DFT results

| Compound | Space group | Functional | Remark | Enthalpy of formation [eV per atom] |
|---|---|---|---|---|
| CdSbO2F | P2_1/m | rVV10 | - | -1.66 |
| VWSi2C4 | P3m1 | SG4 | - | 0.10 |
| Co7Ga | Fm-3m | MS-B86bl | doubtful: it includes the strain energy of another functional's geometry | -0.10 |
| ZrV2N | P4/nmm | MS-B86bl | - | -0.83 |
| CuC2As3 | Cmcm | DFT-LDA | - | 1.02 |
| MgCdZn2Te2Se2 | C2 | PET-OMAD-S (machine-learned potential) | - | -0.62 |
| Ti2Pt3 | I4/mmm | DFT (PBEsol) | - | -0.85 |
| Zn6SeTe3S2 | C2 | DFT (PBEsol) | - | -0.30 |
| LiHfPdGa | F-43m | DFT (PBEsol) | - | -0.63 |
| YCu2As2 | P-3m1 | OFR2 | - | -0.68 |
| Hf3As4 | I-43d | SG4 | - | -0.88 |
| Sr2AuIn3 | Cm | DFT-LDA | doubtful: it includes the strain energy of another functional's geometry | -0.60 |